Simulation summary

PET-OMat-S (machine-learned potential) predicts that HgSiN$_{2}$(11-20) surface (P3m1) (6.3 Å film) (remark: doubtful: the cells may differ in a second way, such as a distortion that only some of them made, so their differences needn't come from the stated change) has an E$_{surf}$ of -0.34 J/m2.
DFT-PBE predicts that Cs$_{6}$OBr$_{3}$Cl (R-3c) (remark: doubtful: it includes the strain energy of another functional's geometry) has a Cs$_{6}$OCl$_{4}$–Cs$_{6}$OBr$_{4}$ mixing energy (R-3c endmembers as reference) of -6.326 meV per atom.
DFT-PBEsol predicts that MgNiF$_{4}$(100) surface (Cmmm) (13.2 Å film) (remark: doubtful: it includes the strain energy of another functional's geometry) has an E$_{surf}$ of 0.71 J/m2.
DFT (LDA) gives TiSnSe$_{4}$ (C2/m) a D(E) averaged from about 0.2 eV below to about 0.2 eV above E$_{F}$ of 0.366 states/eV per atom.
PBE+D3(BJ) predicts that a sheet of Nb$_{2}$SeS$_{3}$Br$_{4}$ (Cm) (1 layer) has an E$_{vac}$ − E$_{CBM}$ of 4.17 eV.
PBE0 predicts that ordered InP$_{0.8}$As$_{0.2}$ (Cm) has a calculated widest band gap in the vicinity of the Fermi level of 1.483 eV and a calculated ε(lowest unoccupied) − ε(highest occupied) of 1.483 eV.
DFT-PBEsol predicts that SnSi3Ge4 (P-43m) has a volume of 23.4 Å³/atom.
AM05 predicts that a neutral potassium monovacancy (8-fold site) in K$_{2}$PO$_{3}$F (Pnma) (28-atom cell, from the pure elements) has a formation energy E$_{f}$ of 4.87 eV.
PET-OMat-S (machine-learned potential) predicts that a substitutional indium impurity at the tin site in NaAgSn (P6$_{3}$/mmc) (1 in 12) has an energy of substitution of 0.07 eV.
PBE+D3(BJ) gives a sheet of rhombohedral MoS$_{2}$ (1 layer) an E$_{f}$ of -0.91 eV atom⁻¹.
PET-MAD-S 1.6 (machine-learned potential) gives In5PAs4 (I-4m2) an elastic stiffness constant C$_{44}$ of 34.00 GPa, an isotropic Poisson ratio (VRH) of 0.311, an empirically predicted hardness H$_{V}$ of 3.747 GPa, a longitudinal sound velocity v$_{l}$ (polycrystalline) of 4.092 km s⁻¹, a polycrystalline shear wave velocity of 2.145 km s⁻¹ and a Debye characteristic temperature from elastic data of 235.6 K.
DFT-PBE gives P substituting for C (next to 6 Nb) in ZrNb3C4 (R-3m) (1 in 16) a D(E) averaged from about 0.4 eV below to about 0.4 eV above E$_{F}$ of 0.305 states/eV per atom.
DFT-PBE gives a substitutional boron impurity at the carbon site in Si$_{2}$CGe (P3m1) (1 in 9) a cell parameter a of 3.470 Å, a lattice parameter c of 6.008 Å, an avg. dopant–NN distance (4 neighbors) of 2.083 Å and a lattice volume change on a per-atom basis of 0.647 %.
DFT-PBE predicts that a substitutional vanadium impurity at the molybdenum site (site 1 of 3) in WMo$_{6}$C$_{7}$ (P-6m2) (16.7% V) has a D(E) averaged from about 0.4 eV below to about 0.4 eV above E$_{F}$ of 0.325 states/eV per atom.
HSE06@PBE gives a sheet of TlF-I (P4/nmm) (1 layer) a calculated band-gap energy of 4.56 eV.
PBE+D3(BJ) predicts that a sheet of 2H-SnS$_{2}$ (4 layers) has an ionization energy of 6.63 eV. Experiment gives SnS2 (P-3m1) an ionisation energy of 6.54 eV.
DFT (LDA) predicts that the (10-10) surface of InAlS3 (P63/mmc) (13.5 Å film) has an ionization energy of 5.73 eV.
DFT-PBEsol predicts that a (010) film of Fe2Co (about 8 Å thick ({110} on the underlying cubic axes), with Ru for the outermost Fe) has a D(E) averaged from about 0.2 eV below to about 0.2 eV above E$_{F}$ of 1.309 states/eV per atom, a spin polarization around the Fermi energy of -8.17 % and a largest on-site spin moment of 2.332 μ_B.
DFT (r2SCAN) predicts that neutral antimony on the arsenic site (site 6 of 7) in ordered AlAs$_{0.875}$Sb$_{0.125}$ (Pm) (32-atom cell, from the pure elements) has a formation energy E$_{f}$ of 1.02 eV.
r²SCAN+rVV10 predicts that a neutral Se interstitial in 2H-WSe2 (P63/mmc) (24-atom cell, W-rich) (remark: doubtful: it includes the strain energy of another functional's geometry) has a formation energy E$_{f}$ of 5.30 eV.
DFT (r2SCAN) gives Ti$_{3}$NbCN$_{3}$ (R3m) a D(E) averaged from about 0.4 eV below to about 0.4 eV above E$_{F}$ of 0.378 states/eV per atom.
DFT-PBE gives the (110) surface of MnCoSb4 (P2/m) (5.7 Å film) (remark: doubtful: it includes the strain energy of another functional's geometry) an E$_{surf}$ of 0.68 J/m2.
DFT (LDA) gives the (110) surface of LiCrRu2 (Fm-3m) (4.1 Å film) (remark: doubtful) a D(E) averaged from about 0.2 eV below to about 0.2 eV above E$_{F}$ of 1.209 states/eV per atom.
PBE+D4 predicts that the (11-20) surface of KO3Br (R3m) (11.8 Å film) has an E$_{vac}$ − E$_{CBM}$ of 2.73 eV.